Task: estimate the HSE06 hybrid DFT result for GaCo2Y2 (space group Immm, orthorhombic).
Answer: density of states within about 0.2 eV of the Fermi energy 0.519 states/eV per atom

Q: What does PBEsol+SOC give for In2Y2S (space group R-3m, rhombohedral)?
A: The density of states within about 0.2 eV of the Fermi energy is 0.612 states/eV per atom.

Task: estimate the r2SCAN meta-GGA result for Ag2PtPd5 (space group P2/m, monoclinic).
Answer: density of states within about 0.2 eV of the Fermi energy 1.326 states/eV per atom

Task: estimate the rMS-RPBEl result for CuNb3N (space group Pm-3m, cubic) (on the lattice of Nb3AuN).
Answer: density of states within about 0.2 eV of the Fermi energy 0.883 states/eV per atom

Q: What does SCAN+rVV10 give for Ti2GeAsTe2 (space group P-4m2, tetragonal) (on the lattice of Ti2SiAsTe2)?
A: The density of states within about 0.2 eV of the Fermi energy is 0.337 states/eV per atom.

Task: estimate the HSE12+SOC result for VIr3 (space group Pm-3m) (at 6 GPa).
Answer: density of states within about 0.2 eV of the Fermi energy 0.300 states/eV per atom and mean carrier speed at the Fermi energy 6.776 10⁵ m/s

Task: estimate the HSEsol result for V3N (space group P6322, hexagonal).
Answer: density of states within about 0.2 eV of the Fermi energy 0.655 states/eV per atom

Q: What does r2SCAN meta-GGA give for HfTiAu2 (space group P4mm)?
A: The density of states within about 0.2 eV of the Fermi energy is 0.490 states/eV per atom and the mean carrier speed at the Fermi energy is 4.600 10⁵ m/s.

Task: estimate the GAM result for Ga3AsSb2 (space group P3m1) (at 4 GPa).
Answer: density of states within about 0.2 eV of the Fermi energy 0.031 states/eV per atom

Q: What does r2SCAN meta-GGA give for FeVSb (space group P63/mmc, hexagonal) (+1.5% uniaxial strain along [1-100]) (remark: doubtful: the cells may be in different spin or electronic states, so their differences needn't come from the stated change)?
A: The density of states within about 0.2 eV of the Fermi energy is 0.748 states/eV per atom, the spin polarization P close to the Fermi level is 14.51 % and the largest local magnetic moment (spin contribution) is 2.248 Bohr magnetons.

Q: What does HSEsol give for AlNiP (space group F-43m, cubic)?
A: The density of states within about 0.2 eV of the Fermi energy is 0.106 states/eV per atom.

Q: What does rSCAN give for Sc3As2S (space group P-3m1, trigonal) (+1.2% biaxial strain in the (0001) plane)?
A: The density of states within about 0.2 eV of the Fermi energy is 0.307 states/eV per atom.

Q: What does r2SCAN meta-GGA give for Ti2Se (space group P63/mmc) (-3.6% biaxial strain in the (0001) plane)?
A: The density of states within about 0.2 eV of the Fermi energy is 0.508 states/eV per atom, the energy difference ΔE with respect to the unstrained lattice is 31.25 meV per atom and the mean in-plane stress (negative in compression) is -8.520 GPa.

Q: What does HSEsol give for Ag7Pt (space group Fm-3m) (on the lattice of Rh7Pt)?
A: The density of states within about 0.2 eV of the Fermi energy is 0.169 states/eV per atom.

Task: estimate the LDA (VWN) result for InAuSn (space group F-43m).
Answer: density of states within about 0.2 eV of the Fermi energy 0.357 states/eV per atom and mean carrier speed at the Fermi energy 10.54 10⁵ m/s

Q: What does DFT-LDA give for Ga2NAs (space group P3m1, trigonal) (+1% biaxial strain in the (0001) plane)?
A: The density of states within about 0.2 eV of the Fermi energy is 0.132 states/eV per atom, the energy difference ΔE with respect to the unstrained lattice is 2.002 meV per atom and the mean in-plane stress (negative in compression) is 2.019 GPa.